Crystal, Space group, Case, Theory, Result
monoclinic CoMnSi2 (20-1), P21, -, r2SCAN meta-GGA, surface formation energy 1.83 J m⁻²
monoclinic In5As3N2, P21, no spin, r²SCAN+rVV10, heat of formation -0.21 eV/atom